Calculations on Ce2Ti2O7 in Fd-3m with r2SCAN+U yield a 300 K effective density of valence-band states NV of 1.2e+21 cm⁻³, a VB1–VB2 splitting in the spin channel of the VBM of 0.00 eV and an energy offset to the valence-band maximum of the other spin channel of 2.67 eV.
With DFT (r2SCAN), we obtain for NiCu3 in Cmmm a 3d orbital population per Ni atom (occupied states) of 8.9, an occupied Ni 3d band center relative to the Fermi level of -1.67 eV, a 3d orbital population per Cu atom (occupied states) of 9.8 and an occupied Cu 3d band center relative to the Fermi level of -3.00 eV.
With r2SCAN+rVV10, we obtain for Sr3InBi3 in Pnma an occupied Bi 6p band center relative to the Fermi level of -1.84 eV.
Calculations on Ca5N2Se2 in C2/m with DFT (r2SCAN) yield a mean atomic volume of 21.8 Å³ per atom.